With HSE06+SOC, we obtain for conduction electrons in orthorhombic ZnPdPt<sub>2</sub>O<sub>6</sub> (Cmmm, no. 65) a thermopower at 300 K for a doping level of 1e+18 cm⁻³ of -648 μV/K, a thermopower at 300 K for a doping level of 1e+19 cm⁻³ of -450 μV/K, a thermopower at 300 K for a doping level of 1e+20 cm⁻³ of -258 μV/K and a thermopower at 300 K for a doping level of 1e+21 cm⁻³ of -113 μV/K.